Calculated properties

With r²SCAN, we obtain for the Hf-Ga pair (Hf_Al–Ga_Al) in aluminum nitride (AlN) (defect charge of -1) (remark: such values missed their lab check) a N 1s XPS binding energy shift from the pristine host (initial-state approximation, one atom 2.0 Å away from the defect center) of -1.85 eV, a N 1s XPS binding energy shift from the pristine host (initial-state approximation, one atom 2.2 Å away from the defect center) of -0.82 eV, an initial-state chemical shift of the N 1s binding energy with respect to the defect-free host, averaged over 2 atoms located 2.6 Å from the center of the defect of -0.18 eV, an initial-state chemical shift of the N 1s binding energy with respect to the defect-free host, averaged over 2 atoms located 3.0 Å from the center of the defect of -0.46 eV, a N 1s XPS binding energy shift from the pristine host (initial-state approximation, one atom 3.4 Å away from the defect center) of -0.71 eV and an initial-state chemical shift of the N 1s binding energy with respect to the defect-free host, averaged over 2 atoms located 4.2 Å from the center of the defect of -1.01 eV.